Computed values

| Formula | Symmetry | System | Theory | Remark | Top optical phonon [cm⁻¹] |
|---|---|---|---|---|---|
| HgAt2 | P4_2/nmc, no. 137 | - | HSE06+D3 | without LO-TO splitting | 120 |
| HfTeH2 | R-3m, no. 166 | at the lattice parameters of HfSeH2 | r2SCAN+D3(BJ) | without LO-TO splitting | 1404 |
| AgInC4N4 | P-43m, no. 215 | - | r2SCAN+D3(BJ)-ATM | without LO-TO splitting | 2280 |
| Pt3Ag2Cu | P-3m1, no. 164 | [11-20] axis strained uniaxially by +2% | PET-MAD-S 1.6 (machine-learned potential) | without LO-TO splitting | 236 |
| SrAl3Si | I4mm, no. 107 | - | PET-MAD-S 1.6 (machine-learned potential) | without LO-TO splitting | 351 |
| SrTiF6 | R-3 | - | r2SCAN meta-GGA | without LO-TO splitting | 642 |
| MgPt2In | I4/mmm, no. 139 | (001)-plane biaxial strain: +3%, cell clamped out of plane | HSE06 hybrid DFT | without LO-TO splitting | 256 |
| MnGaSi | I4/mmm, no. 139 | biaxial ε_∥ = -1%, (001) plane | r2SCAN meta-GGA | without LO-TO splitting | 484 |